Calculated properties

We ran PBEsol on an Ag substitutional on Cu in rhombohedral CuLaO3 (substituted fraction x = 1/8) and found that its substitution energy is 1.9 eV.

When a Be substitutional on Fe in L12 Fe3Ge (substituted fraction x = 1/24) is calculated with r²SCAN (remark: doubtful), the substitution energy is 0.4 eV.

When a Cd substitutional on Cu (site 1 of 3) in orthorhombic Cu5Pt3 (Cmmm, #65) (substituted fraction x = 1/20) is calculated with HSE06, the substitution energy is -0.4 eV.

When a La substitutional on Ba in orthorhombic Sn5Ag3Ba2 (C222, #21) (substituted fraction x = 1/6) is calculated with MACE-MPA-0 (machine-learned potential) (remark: doubtful), the substitution energy is 0.4 eV.

We ran HSE06 on a Re substitutional on Nb in AlB2-type NbB2 (substituted fraction x = 1/8) (remark: doubtful: it includes the strain energy of another functional's geometry) and found that its substitution energy is 3.1 eV.

We ran PET-MAD-S 1.6 (machine-learned potential) on P substituting for N in CaNiN (P42/mmc) (1 in 8) and found that its substitution energy is 1.5 eV.

When a Sn substitutional on Ta (site 2 of 2) in anosovite-type Ta3N5 (substituted fraction x = 1/18) is calculated with r²SCAN, the substitution energy is 6.1 eV.

We ran optB86b-vdW on a Zn substitutional on Ti in C15 Co2Ti (substituted fraction x = 1/8) (remark: doubtful: it includes the strain energy of another functional's geometry) and found that its substitution energy is 0.9 eV.

We ran PBEsol on an As substitutional on Al in hexagonal AlAgO2 (P63/mmc, #194) (substituted fraction x = 1/8) and found that its substitution energy is 6.6 eV.

We ran PBEsol on a B substitutional on C in hexagonal AuHf4C2S (P-6m2, #187) (substituted fraction x = 1/8) and found that its substitution energy is 0.8 eV.

We ran PET-OMat-S (machine-learned potential) on a Cd substitutional on Ta in D022 Pd3Ta (I4/mmm, #139) (substituted fraction x = 1/9) and found that its substitution energy is 0.4 eV.

We ran r²SCAN on P substituting for As (5-fold site) in LaAs5 (P21/m) (1 in 30) and found that its substitution energy is 0.1 eV.

When Ge substituting for Cu in Pt2CuAl (P4/mmm) (1 in 8) is calculated with r²SCAN, the substitution energy is 0.6 eV.

We ran r²SCAN on a Sb substitutional on Ge in triclinic La6SiGe2Se3 (P-1, #2) (substituted fraction x = 1/6) and found that its substitution energy is -1.2 eV.

We ran r²SCAN on a Ti substitutional on Hf (site 2 of 2) in trigonal NbTa2Hf3C6 (P-3m1, #164) (substituted fraction x = 1/9) and found that its substitution energy is 0.3 eV.

When a Mo substitutional on W in hexagonal WTaSe4 (P-6m2, #187) (substituted fraction x = 1/4) is calculated with LDA (remark: doubtful: it includes the strain energy of another functional's geometry), the substitution energy is -0.5 eV.

When As substituting for N (site 2 of 8) in Zn3In2Ge3N8 (Pm) (1 in 16) is calculated with vdW-DF2 (remark: doubtful: it includes the strain energy of another functional's geometry), the substitution energy is 1.3 eV.

When a Se substitutional on P in wurtzite-derived Zn2PN3 (substituted fraction x = 1/6) is calculated with HSE06, the substitution energy is 6.4 eV.

When a Mg substitutional on Hf in tetragonal HfSrO3 (substituted fraction x = 1/8) is calculated with TM (remark: doubtful: it includes the strain energy of another functional's geometry), the substitution energy is 7.7 eV.

We ran LDA on As substituting for S (site 3 of 7) in TaMo3S7Se (P3m1) (1 in 28) (remark: doubtful: it includes the strain energy of another functional's geometry) and found that its substitution energy is 2.6 eV.

When an In substitutional on Ga (site 4 of 7) in trigonal AlGa7Se5S3 (P3m1, #156) (substituted fraction x = 1/21) is calculated with HSE06+D3(BJ) (remark: doubtful: it includes the strain energy of another functional's geometry), the substitution energy is 0.2 eV.

We ran LDA on a Te substitutional on Cl in teepleite (Na2H4BO4Cl) (substituted fraction x = 1/4) (remark: doubtful: it includes the strain energy of another functional's geometry) and found that its substitution energy is 4.6 eV.

When Sn substituting for Cd in zinc-blende CdSe (F-43m) (1 in 16) is calculated with GAM (remark: doubtful: it includes the strain energy of another functional's geometry), the substitution energy is 0.8 eV.

We ran PET-OMAD-S (machine-learned potential) on Hg substituting for In in PtIn2 (Fm-3m) (1 in 16) and found that its substitution energy is 0.7 eV.